Computed values

Ca₂Au intermetallic (I4/mmm)
functional: WC+SOC
remark: doubtful
electronic density of states near the Fermi level (within about 0.2 eV): 0.833 states/eV per atom
⟨vF⟩: 4.254 10⁵ m/s

ZrSnS₂Se₂ (Cm)
functional: DFT (LDA)
electronic density of states near the Fermi level (within about 0.2 eV): 0.231 states/eV per atom

HfAuCu₄ intermetallic (F-43m), (001) biaxial strain, ε = -1%
functional: mBEEF
electronic density of states near the Fermi level (within about 0.2 eV): 0.488 states/eV per atom

SrCaAu₂Ga₂ intermetallic (P-3m1)
functional: DFT (r2SCAN)
electronic density of states near the Fermi level (within about 0.2 eV): 0.526 states/eV per atom
direction-averaged ωp: 5.015 eV
unscreened plasma energy in the basal plane: 5.600 eV
c-axis Drude plasma frequency: 3.567 eV
orientation-averaged ρλ product: 14.44 10⁻¹⁶ Ω m²
basal-plane ρλ: 12.05 10⁻¹⁶ Ω m²

Sc3PtGa3Si2 (P-62m)
functional: r²SCAN-L
electronic density of states near the Fermi level (within about 0.2 eV): 0.451 states/eV per atom

Ti₂FeIr₂PdAl₂ (P-4m2)
functional: WC
electronic density of states near the Fermi level (within about 0.2 eV): 0.502 states/eV per atom
spin polarisation near the Fermi level: 37.66 %
largest on-site spin moment: 0.796 μB

MgPd₂Zn intermetallic (Cmmm)
functional: DFT-PBEsol
electronic density of states near the Fermi level (within about 0.2 eV): 0.267 states/eV per atom
⟨vF⟩: 8.655 10⁵ m/s
Voigt–Reuss–Hill shear modulus: 42.77 GPa
polycrystalline Young's modulus (Hill): 116.0 GPa
direction-averaged ωp: 6.843 eV
orientation-averaged ρλ product: 11.76 10⁻¹⁶ Ω m²

In₃Al₂NAs₄ (Imm2), using the In₃Al₂NP₄ cell parameters
functional: DFT-PBEsol
electronic density of states near the Fermi level (within about 0.2 eV): 0.029 states/eV per atom

In₄NP₂As (R3m)
functional: DFT (LDA)
electronic density of states near the Fermi level (within about 0.2 eV): 0.085 states/eV per atom

YCuSn intermetallic (P6₃mc), using the ZrCuSn cell parameters
functional: hybrid DFT (HSE06)
electronic density of states near the Fermi level (within about 0.2 eV): 0.121 states/eV per atom

YNiB2 (Amm2), +1.5% uniaxial strain along [100]
functional: r²SCAN+rVV10
electronic density of states near the Fermi level (within about 0.2 eV): 0.561 states/eV per atom
⟨vF⟩: 2.837 10⁵ m/s
E_strain: 1.676 meV/atom
uniaxial stress σ (positive in tension): 2.528 GPa

PbSi₃Ge₄ (Pm)
functional: DFT-PBEsol
electronic density of states near the Fermi level (within about 0.2 eV): 0.042 states/eV per atom

Y₃Fe₂Cd intermetallic (P4/mmm)
functional: TASK
electronic density of states near the Fermi level (within about 0.2 eV): 1.220 states/eV per atom
spin polarisation near the Fermi level: -54.77 %
largest on-site spin moment: 2.729 μB

WRu₅N₃ (tungsten ruthenium nitride) (P3m1)
functional: optB88-vdW
electronic density of states near the Fermi level (within about 0.2 eV): 1.048 states/eV per atom

SrMgZn₂ intermetallic (R-3m), using the SrMgCu₂ cell parameters
functional: DFT (r2SCAN)
electronic density of states near the Fermi level (within about 0.2 eV): 0.528 states/eV per atom
⟨vF⟩: 5.719 10⁵ m/s
direction-averaged ωp: 5.413 eV
unscreened plasma energy in the basal plane: 6.000 eV
c-axis Drude plasma frequency: 3.990 eV
orientation-averaged ρλ product: 12.42 10⁻¹⁶ Ω m²

T′-lanthanum cuprate, (001) biaxial strain, ε = +2%
functional: revTPSS
electronic density of states near the Fermi level (within about 0.2 eV): 0.177 states/eV per atom

L10 titanium aluminide, uniaxial strain ∥ [001]: -3%
functional: hybrid DFT (HSE06)
electronic density of states near the Fermi level (within about 0.2 eV): 0.574 states/eV per atom
⟨vF⟩: 5.364 10⁵ m/s
E_strain: 7.208 meV/atom
uniaxial stress σ (positive in tension): -3.900 GPa

Sr₂K₂NiO₂Se₂ (I4/mmm)
functional: r²SCAN+rVV10
electronic density of states near the Fermi level (within about 0.2 eV): 0.098 states/eV per atom
spin polarisation near the Fermi level: -55.17 %
largest on-site spin moment: 1.630 μB

Sr₂AgAl intermetallic (Fm-3m)
functional: r²SCAN-L
electronic density of states near the Fermi level (within about 0.2 eV): 0.847 states/eV per atom
⟨vF⟩: 4.361 10⁵ m/s

Hf₃SSe₂Te₃ (P3m1), (0001) biaxial strain, ε = -3%
functional: rVV10
electronic density of states near the Fermi level (within about 0.2 eV): 0.279 states/eV per atom
avg. in-plane stress (+ = tension): -3.632 GPa

ZnNbF6 (P312), at 20 GPa
functional: MS1
electronic density of states near the Fermi level (within about 0.2 eV): 1.107 states/eV per atom

CaPt₃P (calcium platinum phosphide) (P4mm)
functional: vdW-DF2
electronic density of states near the Fermi level (within about 0.2 eV): 0.602 states/eV per atom

TaZrWSi₆ (tantalum zirconium tungsten silicide) (Fmm2)
functional: rSCAN
electronic density of states near the Fermi level (within about 0.2 eV): 0.206 states/eV per atom

Ta₂CrIr intermetallic (P4/mmm)
functional: DFT (r2SCAN)
electronic density of states near the Fermi level (within about 0.2 eV): 0.656 states/eV per atom
⟨vF⟩: 3.944 10⁵ m/s

GdAuZn2Ga (I-4m2)
functional: PBEsol+SOC
electronic density of states near the Fermi level (within about 0.2 eV): 0.620 states/eV per atom
largest on-site spin moment: 6.771 μB
maximum absolute m_orb over all atomic sites: 0.082 μB

Au₄SnIn intermetallic (Cmmm)
functional: r²SCAN+SOC
electronic density of states near the Fermi level (within about 0.2 eV): 0.323 states/eV per atom

TiRu2RhAl2 (Cmmm)
functional: LDA (VWN)
electronic density of states near the Fermi level (within about 0.2 eV): 0.411 states/eV per atom

L12 TiRh₃, uniaxial strain ∥ [001]: +1.5%
functional: DFT (r2SCAN)
electronic density of states near the Fermi level (within about 0.2 eV): 0.864 states/eV per atom
⟨vF⟩: 4.266 10⁵ m/s
E_strain: 2.487 meV/atom
uniaxial stress σ (positive in tension): 3.821 GPa

Ru₂IrSi₃ (ruthenium iridium silicide) (P4/mmm)
functional: DFT-PBEsol
electronic density of states near the Fermi level (within about 0.2 eV): 0.530 states/eV per atom
Voigt–Reuss–Hill shear modulus: 63.31 GPa
polycrystalline Young's modulus (Hill): 176.3 GPa
elastic stiffness c11: 317.8 GPa
elastic stiffness c12: 295.8 GPa
elastic stiffness c13: 208.0 GPa

Fe₄Al₃ intermetallic (I4/mmm)
functional: DFT-PBEsol
electronic density of states near the Fermi level (within about 0.2 eV): 0.681 states/eV per atom
spin polarisation near the Fermi level: -20.27 %
largest on-site spin moment: 2.108 μB

RhCu (Amm2)
functional: DFT-PBEsol
electronic density of states near the Fermi level (within about 0.2 eV): 1.356 states/eV per atom
Voigt–Reuss–Hill shear modulus: 72.27 GPa
polycrystalline Young's modulus (Hill): 195.6 GPa
direction-averaged ωp: 3.401 eV
orientation-averaged ρλ product: 10.10 10⁻¹⁶ Ω m²
ν_VRH: 0.353

TiRu₂ intermetallic (Fd-3m), using the TiCo₂ cell parameters
functional: HISS+SOC
electronic density of states near the Fermi level (within about 0.2 eV): 0.694 states/eV per atom